DFT results

At the HSE06@PBE level, SnHfS4 in Imma, #74 shows a computed smallest direct gap of 1.172 eV.